DFT results

Within RPBE//r²SCAN+rVV10, the ligand transfer F* + HI → I* + HF, which hands I to a top Hf atom (originally bonded to 5 F and 1 O) on amorphous HfO2 with 6.7 F per nm² (1.19 nm² cell) (remark: r2SCAN+rVV10 missed its lab check on barriers; one patch of a glass that a learned potential made; the barrier may be largely the molecule's release from another site; the products lie above the transition state; the saddle covers only part of the step; the surface is metastable, as it has a lower form) is found to have an E(TS) − E(adsorbed state) of 0.43 eV, an energy of the transition state relative to the isolated reactants of 0.50 eV and an overall barrier including desorption (largest rise from any state to a later one) of 0.53 eV.

Within HSE06-D3(BJ)//r²SCAN+rVV10 with a ωB97M-V cluster correction, the etch step (*Si)(*SiH)2SiF + HF(g) + H2O(g) → (*SiH)2SiF2 + *SiH + H2O(g) (HF breaking the Si-Si back bond, with H2O as the proton's relay) on hydrogen-terminated silicon (110) with one Si-H bond per top-layer atom (computational cell spanning 1.25 nm² in the surface plane) (remark: r2SCAN+rVV10 missed its lab check on barriers; a higher saddle may lie on the way; the saddle covers only part of the step) is found to have an E_act (adsorbed reactants → TS) of 1.52 eV, an E(TS) − E(separated reactants) of 0.78 eV and an E(TS) − E(adsorbed products) of 2.00 eV.

The reaction HfI4 → HfI3* + I* (with one of the surface's OH pulled off it and onto the Hf in the product's settled form) on Cu2O(100) with 5.6 bridging OH/nm² (model of native copper oxide) (cell footprint 1.43 nm²) was studied in HSE06-D3(BJ)//r²SCAN+rVV10 (remark: r2SCAN+rVV10 missed its lab check on barriers; a lower path may exist; includes a rearrangement of the surface; the saddle covers only part of the step), where its surface reaction barrier starting from the adsorbed state equals 0.38 eV.

Within optB88-vdW//r²SCAN+rVV10, the reaction PH2(tBu) → PH(tBu)* + H* (PH2(tBu) = (tert-butyl)phosphine) on bare (100)-oriented Si0.5Ge0.5 surface reconstructed into a p(2×2) pattern of tilted dimers (cell footprint 1.22 nm²) (remark: r2SCAN+rVV10 missed its lab check on barriers; a lower path may exist; one random arrangement of the alloy) is found to have a surface reaction barrier starting from the adsorbed state of 0.91 eV and an apparent barrier (transition state vs. separated reactants) of -0.70 eV.

The reaction SiH3Me → SiCH5* + H* (SiH3Me = methylsilane) on dried amorphous SiO2, with strained, exposed Si and 1.4 free OH per nm² (1.45 nm² cell) was studied in rev-vdW-DF2//r²SCAN+rVV10 (remark: r2SCAN+rVV10 missed its lab check on barriers; one patch of a glass that a learned potential made; the slab has a lower form), where its surface reaction barrier starting from the adsorbed state equals 0.38 eV and its apparent barrier (transition state vs. separated reactants) equals 0.00 eV.

The reaction SiMe3(NMe2) → C5H14NSi* + H* (by C-H scission, with the H going to the surface's N; SiMe3(NMe2) = (dimethylamino)trimethylsilane) on bare TiN(100) slab (cell footprint 1.16 nm²) was studied in optB88-vdW//r²SCAN+rVV10 (remark: r2SCAN+rVV10 missed its lab check on barriers), where its surface reaction barrier starting from the adsorbed state equals 1.18 eV and its apparent barrier (transition state vs. separated reactants) equals 0.02 eV.

The etch step (*N)2(*NH)Si(NH2) + HF(g) → (*N)2(*NH)SiF + NH3(g) (HF replacing NH2, with a neighbouring group of the surface as the proton's relay) on β-Si3N4(0001) with 6.0 NH2 and 6.0 NH per nm² (1.50 nm² cell) was studied in r²SCAN+rVV10 (remark: this method missed its lab check on barriers; a higher saddle may lie on the way; the saddle covers only a later part of the step), where its E(TS) − E(adsorbed state) equals 1.57 eV and its energy of the transition state relative to the isolated reactants equals 0.77 eV.

The etch step (*Ge)(*GeH)2GeH + HF(g) → (*Ge)(*GeH)2GeF + H2(g) (HF replacing H) on Ge(110), with one H on each top Ge atom (1.36 nm² cell) was studied in HSE06-D3(BJ)//r²SCAN+rVV10 with a ωB97M-V cluster correction (remark: r2SCAN+rVV10 missed its lab check on barriers), where its E_act (adsorbed reactants → TS) equals 1.62 eV, its E(TS) − E(separated reactants) equals 1.51 eV and its E(TS) − E(adsorbed products) equals 1.89 eV.

The reaction Hf(NMe2)4 → C8H23HfN4* + H* (by C-H scission; Hf(NMe2)4 = tetrakis(dimethylamido)hafnium) at a full inhibitor layer of aniline (bound by aniline → C6H6N* + ½ H2; 2.0 per nm²) on clean (110) surface of tungsten (cell footprint 1.48 nm²) was studied in rev-vdW-DF2//r²SCAN+rVV10 (remark: not checked against measurements; its electronic state is in doubt), where its surface reaction barrier starting from the adsorbed state equals 0.57 eV.

Within HSE06-D3(BJ)//r²SCAN+rVV10, the reaction O-H* + Zr(NMe2)4 → O-Zr(NMe2)3* + HNMe2 (Zr(NMe2)4 = tetrakis(dimethylamido)zirconium) on hydroxylated m-ZrO2(-111) with 4.5 bridging OH/nm² (cell footprint 1.33 nm²) (remark: r2SCAN+rVV10 missed its lab check on barriers; a lower path may exist; includes a rearrangement of the surface) is found to have a surface reaction barrier starting from the adsorbed state of 0.45 eV.